* Ba6Ga5O (R-3c), neutral V_{Ba}, supercell of 24 atoms: SOGGA11 (remark: doubtful: the average over energy may be far from the value at the Fermi level itself, and can even change the other way) density of states within about 0.4 eV of the Fermi energy 0.439 states/eV per atom
* cesium uranyl tetrachloride (C2/m), neutral V_{Cl}, supercell of 36 atoms: PBEsol calculated largest gap near E_F 2.391 eV, calculated gap between the highest occupied and lowest unoccupied levels 0.000 eV
* Ti3GeC (Cmcm), (110) face, d_slab = 6.0 Å: HSE06 calculated electronic band gap 0.00 eV
* GaB2N3 (Amm2): DD-r2SCANH calculated electronic band gap 5.27 eV
* VHfNbC3 (P3m1): r2SCAN+rVV10+SOC density of states within about 0.2 eV of the Fermi energy 0.276 states/eV per atom
* Sr4Mg5La (P4/mmm): HSE12s calculated electronic band gap 0.00 eV
* BeCdSe2 (Pna21), (100) surface, 13.5 Å film: PBEsol IP 5.86 eV
* Cs2Pd3S4 (Fmmm), (110) face, d_slab = 10.8 Å: HSE06 (remark: doubtful: the run may have ended in a false, metastable or unconverged electronic or spin state) electron work function 4.12 eV
* VMoNi12In2 (I4/mmm): PET-OMat-S (machine-learned potential) enthalpy of formation -0.13 eV per atom
* PtSbSe (P3m1), (11-20) face, d_slab = 7.8 Å: BEEF-vdW electron work function 4.85 eV
* Al4Hf2ZrC6 (R-3m), neutral H interstitial, 52-atom cell: PBEsol density of states within about 0.4 eV of the Fermi energy 0.104 states/eV per atom
* Al5GaPAs2Sb3 (Cm): mBEEF (remark: doubtful: it includes the strain energy of another functional's geometry) ΔE_mix vs. Cm Ga6PAs2Sb3 and Cm Al6PAs2Sb3 9.747 meV/atom
* ordered AlAs0.5Sb0.5 (R-3m), (010) face, d_slab = 9.5 Å: LDA electron work function 4.49 eV
* Ti2In5 (P4/mbm), (100) surface, 5.0 Å film: r2SCAN+rVV10 electron work function 3.98 eV
* ordered PbSnSe0.5Te0.25S1.25 (Pm): PET-OMat-S (machine-learned potential) atomic volume 28.1 Å^3/atom
* BaScAsO5 (C2/c), neutral Ba_{i}, 32-atom host supercell, chemical potentials taken from the elemental phases: MACE-MPA-0 (machine-learned potential) formation energy E_f 0.63 eV
* MgMnO2 (P2_1/m), neutral Mn_{Mg} (site 2 of 2), supercell of 32 atoms: r²SCAN average nearest-neighbor outward relaxation at the defect site 0.058 angstrom, maximum host-atom displacement 0.076 angstrom
* LuOBr, Te substituting for Br in a sheet, 25% Te: PBEsol (remark: doubtful) electron work function 5.73 eV
* Rh2Pd3, film, in (0001) orientation,, t_film ≈ 11 Å, surface ∥ parent {111}_cubic, outermost Rh → Ru: HSE06 density of states within about 0.2 eV of the Fermi energy 0.938 states/eV per atom
* Zr3CP (Cmcm), (100) face, d_slab = 6.9 Å: r²SCAN surface energy γ 2.52 J m⁻²
* ilmenite ferrous titanate: r²SCAN enthalpy of formation -2.58 eV per atom; vs experimental value: formation enthalpy = -1239 kJ/mol (ilmenite, 298 K)
* MnPd4Zn3 (Pmmm): r2SCAN+rVV10 atomic volume 14.0 Å^3/atom
* CaMg8Y3 (P3m1), neutral V_{Y} (next to 3 Ca, 12 Mg and 1 Y), supercell of 36 atoms: r²SCAN density of states within about 0.4 eV of the Fermi energy 0.849 states/eV per atom
* Hf2Zr2NbN5 (I4mm), (110) surface, 4.5 Å film: HSE03 density of states within about 0.2 eV of the Fermi energy 0.400 states/eV per atom